Computed values

compound & symmetry & system & theory & remark & result \\
\hline
NbRh$_{2}$ & #227 & - & r²SCAN & - & Poisson's ratio (Hill average) 0.321; longitudinal speed of sound in a polycrystal 6.056 km/s; transverse speed of sound in a polycrystal 3.112 km/s; elastic Debye temperature 416.8 K \\
GeSc2S2Te2 & Pmm2 & at 0.5 GPa & LDA & doubtful & density of states within about 0.4 eV of the Fermi level 0.128 states/eV per atom \\
C$_{7}$H$_{3}$ClN$_{2}$O$_{2}$ & #2 & - & r2SCAN+D3(BJ)-ATM & - & theoretical band gap 2.89 eV \\
PuO & R-3m & +2.4% uniaxial strain along [1-100] & GGA-PBEsol & - & largest spin moment on one atom 4.229 μB; energy relative to the unstrained cell 5.454 meV/atom; uniaxial stress, positive in tension 4.754 GPa \\